Compound & Space group & Case & Theory & Remark & Result \\
\hline
Ni_Ti defect 1.3 Å beneath the Al-terminated (110) surface of Al3Ti & - & - & BEEF-vdW on rescaled rev-vdW-DF2 geometries & the same calculation in rev-vdW-DF2 missed its lab check on pure metals & substitution energy relative to bulk Ti and ferromagnetic bulk Ni 1.02 eV; energy of segregation from the corresponding site 4.0 Å deep to this site (negative if favorable) 0.24 eV \\
rearranged form of amorphous SiO2 with F & - & one impact of a neutral 35 eV Ar atom, incident along the normal, aimed at a point 0.1 Å from the middle of the widest gap between the top atoms, on a line that passes 1.84 Å from F 0.5 Å below the top and 1.56 Å from O 1.2 Å below the top, slab at 0 K, at the moment of the greatest force on the projectile & DFT (r2SCAN) & not checked against measurements; one trajectory, not a mean; a learned potential made the glass & potential energy referenced to the undisturbed surface and a distant projectile 17.03 eV \\
a-InGaZnO4 (low density, 5.53 g/cc) & - & O atom (bonded to 2 Ga and 1 Zn; 2.88 Å from the defect) at an O vacancy holding one H (charge +1; as H on metal; the missing O was bonded to 1 In, 1 Ga and 1 Zn; nearest metals Ga at 1.7 Å, Zn at 2.0 Å, In at 2.3 Å, Ga at 2.8 Å and Ga at 3.3 Å) & HSE06 on r2SCAN geometries & such values missed their lab check; a learned potential made the glass; includes a lasting rearrangement of the glass & ¹⁷O quadrupolar coupling constant C_Q 6.09 MHz \\
a-Al2O3 with an OH site density of 7.2 sites/nm² & - & pivalic acid adsorbed, 1.11 nm² cell & transition-state theory on ωB97M-V//r2SCAN+rVV10 & not checked against measurements; includes a surface proton's move; one patch of a glass that a learned potential made; the slab has a lower form & Arrhenius activation energy of molecular desorption at 250 °C 1.48 eV; log10 of the rate constant for non-dissociative desorption in s⁻¹ at 150 °C 0.9; log10 of the rate constant for non-dissociative desorption in s⁻¹ at 250 °C 4.3; log10 of the rate constant for non-dissociative desorption in s⁻¹ at 350 °C 6.6; log10 of the rate constant for non-dissociative desorption in s⁻¹ at 450 °C 8.2 \\
diamond cubic Si & Fd-3m & Bi on Si's site next to N on Si's site, charge 0, C3v symmetry, local vibrational mode: the only one, 2-fold degenerate & HSE06 at r2SCAN's lattice & - & ω_harm (64-site cell, 1 k-point) 692 cm-1 \\
Rh & Fm-3m & S on Rh's site at the coherent twin boundary on (111) & DFT (r2SCAN) & - & Bader charge of S at the site nearest the fault plane -0.33 e; distance between sulfur and its closest atom, for S on the site nearest the fault plane 2.329 Å; net atomic charge of S from Bader analysis, far from the fault -0.33 e; S nearest-neighbour distance far from the fault plane 2.333 Å; relaxation volume Ω_rel in the bulk-like region distant from the fault 2.2 Å3 \\
substitutional Ta at a lattice site 4.6 Å below the stepped Ir(211) surface & - & - & RPBE on rescaled rev-vdW-DF2 geometries & the same calculation in rev-vdW-DF2 missed its lab check on pure metals & Ta_Ir defect formation energy with chemical potentials from solid Ta and solid Ir -1.96 eV \\
RuCp2 adsorbed on bare TiN(100) & - & coverage 0.86 per nm², intact & r2SCAN+rVV10 & this method missed its lab check & adsorption energy, defined as E(adsorbate/surface) − E(surface) − E(free adsorbate) -0.74 eV \\
magnesium-doped tetragonal Hf0.5Zr0.5O2 (space group P42/nmc) with Mg on 3.12% of its cation sites and compensating vacancies on 1.56% of its O sites & - & clamped to the polar phase's (111) plane at -2% biaxial strain, in its own lowest orientation, one quasi-random Zr16Hf15MgO63 cell & DFT (r2SCAN) & the same calculation in r2SCAN+rVV10 missed its lab check; the tetragonal cell is distorted, and is tetragonal only on average & energy relative to the polar orthorhombic Pca2_1 film 15.9 meV per formula unit \\
gas-phase reaction PEt2 → PEt + Et & - & - & a collision-limit estimate on CCSD(T)//PBE0-D3(BJ) & not checked against measurements & log10 of an upper bound on the high-pressure rate constant in s⁻¹ at 200 °C -9.9; log10 of an upper bound on the high-pressure rate constant in s⁻¹ at 300 °C -4.7; log10 of an upper bound on the high-pressure rate constant in s⁻¹ at 400 °C -1.0 \\
clean In2O3(111), bixbyite (D5_3) structure & - & reaction InCl3* + NH3(g) → InCl3(NH3)* at a top In atom (originally bonded to 5 O), 1.78 nm² cell & r2SCAN+rVV10 & not checked against measurements; a state may be metastable; the last uptake includes an O atom's return to its site & reaction energy for uptake of the ligand -1.03 eV \\
gaseous Ni(C2Me2)(CO) & - & name: (2-butyne)(carbonyl)nickel & ωB97M-V//ωB97X-D3(BJ) & not checked against measurements & adiabatic electron affinity 0.42 eV \\